HSE06 ΔSCF on r2SCAN+rVV10 geometries predicts that a surface Al atom (bonded to 4 O; 1.7 Å below the surface's top heavy atom; one of 7 alike) of OH-terminated α-Al2O3(0001) with terminal and bridging OH densities of 5.1 and 5.1 nm⁻², respectively (remark: its calibration, in a metal, may not carry over) has an Al 2p3/2 binding energy (referenced to the vacuum level, calibrated to one measured line) of 79.43 eV.